{"formula": "ZnSe", "case": "defect pair of a vacancy on the selenium sublattice and interstitial hydrogen, charge -1, atom: Se with 4 Zn at 2.43 to 2.86 Å, 3.7 Å from the defect", "xc": "HSE06 ΔSCF on r²SCAN geometries", "remark": "such values missed their lab check, which had only other elements", "ΔE_B(Se 3d) relative to the perfect crystal [eV]": -0.54}